BaSi7P10 (No. 1) was studied in r2SCAN (remark: without LO-TO splitting), where its top zone-centre optical mode equals 521 cm⁻¹.

ZnIn2O4 (No. 62) was studied in r2SCAN, where its frequency of the highest polar LO mode equals 732 cm⁻¹.

Within r2SCAN + spin-orbit coupling, CB electrons in K3BP2 (No. 15) is found to have a Seebeck coefficient at room temperature and a carrier concentration of 1e+18 cm⁻³ of -532 uV/K, a Seebeck coefficient at room temperature and a carrier concentration of 1e+19 cm⁻³ of -335 uV/K, a Seebeck coefficient at room temperature and a carrier concentration of 1e+20 cm⁻³ of -154 uV/K and a Seebeck coefficient at room temperature and a carrier concentration of 1e+21 cm⁻³ of -48 uV/K.

Within r2SCAN, Ga3O3(PO4) (No. 160) (for T = 600 K) is found to have a lattice thermal conductivity κ_L of 3.0 W/m·K, a k_L (no isotope scattering) of 3.0 W/m·K, a κ_L at 100 nm grain size of 2.5 W/m·K, a lattice component of thermal diffusivity of 0.90 mm²/s, an isochoric heat capacity Cv of 3.31 MJ/(m³ K) and an anharmonic phonon linewidth as a percentage of phonon frequency (weighted by heat capacity) of 5.0.